Calculated properties

Calculations on a shorted capacitor of polar (Pca21) HfO2 (001) between Ti-ended TiN(111) electrodes (8 cation planes thick, rock-salt TiN strained to fit the film, abrupt single-domain model, polarization counted from cubic fluorite, with 1/2 O removed and 1/2 N added for each outermost cation at its top interface, polarized away from the top interface) with PBEsol on r2SCAN+rVV10 geometries (remark: not checked against measurements) yield an out-of-plane electric field in the film (negative if it opposes the polarization) of -1.4 MV/cm. With LDA on r2SCAN+rVV10 geometries, we obtain for (0001)-oriented wurtzite Al0.67Sc0.33N between short-circuited titanium-terminated TiN(111) electrodes (8 cation layers, zigzag-chain ordered alloy, rock-salt TiN lattice-matched to the film, abrupt monodomain, interfacial electrode metal plane at the top interface substituted by Mo, polarization directed toward the top interface) (remark: not checked against measurements; the electrode is strained by up to 5.6%) an out-of-plane electric field in the film (negative if it opposes the polarization) of 5.0 MV/cm. Calculations on an MFM capacitor at V = 0 (film: Pca21 HfO2 (111), both electrodes: Ru (0001)) (6 cation planes thick, hcp Ru strained to fit the film, abrupt single-domain model, polarization counted from cubic fluorite, with 1/2 O removed and 1/2 F added for each outermost cation at its top interface, polarized toward the top interface) with TASK on r2SCAN+rVV10 geometries (remark: not checked against measurements) yield an out-of-plane electric field in the film (negative if it opposes the polarization) of 1.0 MV/cm. With self-consistent HSE06 on r2SCAN+rVV10 geometries, we obtain for an MFM capacitor at V = 0 (film: Pca21 ZrO2 (001), both electrodes: Re (0001)) (8 cation monolayers, misfit taken up by straining the hcp Re, atomically abrupt interfaces, no domain walls, polarization referred to the cubic fluorite structure) (remark: not checked against measurements; the electrode is strained by up to 6.0%; a hybrid is unreliable in the metal) an out-of-plane electric field in the film (negative if it opposes the polarization) of 5.7 MV/cm. Calculations on a polar o-phase (Pca21) Hf0.5Zr0.5O2 (001) layer between two grounded Si-terminated CoSi2 (001) contacts (8 cation planes thick, ordered alloy, fluorite-type CoSi2 strained to fit the film, abrupt single-domain model, polarization counted from cubic fluorite, with 1/2 O removed and 1/2 N added for each outermost cation at its top interface, polarized toward the top interface) with TASK on r2SCAN+rVV10 geometries (remark: not checked against measurements; the electrode is strained by up to 5.1%) yield an out-of-plane electric field in the film (negative if it opposes the polarization) of 2.8 MV/cm. Calculations on a zero-bias junction of FE Hf0.5Zr0.5O2(001) (Pca2_1) with O-terminated IrO2(100) on both sides (10 cation planes thick, ordered alloy, rutile IrO2 strained to fit the film, abrupt single-domain model, polarization counted from cubic fluorite) with r2SCAN+rVV10 (remark: not checked against measurements; the film became distorted at an interface) yield an out-of-plane electric field in the film (negative if it opposes the polarization) of -9.0 MV/cm. With r2SCAN+rVV10, we obtain for a zero-bias junction of FE Hf0.5Zr0.5O2(001) (Pca2_1) with Ta-terminated TaN(111) on both sides (ordered alloy, 10 cation layers thick, TaN (NaCl structure) strained to the film's in-plane lattice, single-domain state, abrupt interfaces, polarization zero at cubic fluorite) (remark: not checked against measurements; an electrode reconstructed) an out-of-plane electric field in the film (negative if it opposes the polarization) of 3.5 MV/cm. Calculations on an MFM capacitor at V = 0 (film: Pca21 Hf0.5Zr0.5O2 (111), both electrodes: Ru (0001)) (6 cation monolayers, chemically ordered alloy, epitaxially strained hcp Ru, ideal abrupt monodomain, nonpolar reference cubic fluorite, W substituted for the electrode metal in the plane next to the film at the top interface, P pointing toward the bottom, away from the top interface) with r2SCAN+rVV10 (remark: not checked against measurements) yield an out-of-plane electric field in the film (negative if it opposes the polarization) of 3.3 MV/cm. With PBEsol on r2SCAN+rVV10 geometries, we obtain for a slab of hexagonal wurtzite Zn0.67Mg0.33O(0001) in contact on both sides with the Mo-terminated surface of short-circuited MoN(0001) electrodes (8 cation monolayers (ML), ordered zigzag-chain arrangement of the rarer cation, NiAs-type MoN lattice-matched to the film by strain, one domain) (remark: not checked against measurements; an interface reacted; carriers spilled into the film in r2SCAN+rVV10, so barriers and fields reflect a pinned band edge, not the interface) an out-of-plane electric field in the film (negative if it opposes the polarization) of -2.0 MV/cm. With RPBE on r2SCAN+rVV10 geometries, we obtain for a shorted capacitor of wurtzite Ga0.67Sc0.33N (0001) between Cu(111) electrodes (8 cation planes thick, ordered alloy with zigzag chains of the rarer cation, fcc Cu strained to fit the film, abrupt single-domain model) (remark: not checked against measurements) an out-of-plane electric field in the film (negative if it opposes the polarization) of 0.1 MV/cm. With PBEsol on r2SCAN+rVV10 geometries, we obtain for a shorted capacitor of polar (Pca21) HfO2 (001) between W(110) electrodes (8 cation planes thick, bcc W strained to fit the film, abrupt single-domain model, polarization counted from cubic fluorite, with 1/2 O removed for each outermost cation at its top interface, polarized away from the top interface) (remark: not checked against measurements) an out-of-plane electric field in the film (negative if it opposes the polarization) of 2.9 MV/cm. With RPBE on r2SCAN+rVV10 geometries, we obtain for a shorted capacitor of tetragonal (P42/nmc) ZrO2 (100) between O-ended IrO2(100) electrodes (8 cation planes thick, clamped to the polar phase's lattice, pseudocubic indices, fourfold axis in the plane along the polar phase's long axis, rutile IrO2 strained to fit the film, single domain) (remark: not checked against measurements) an out-of-plane electric field in the film (magnitude) of 0.0 MV/cm.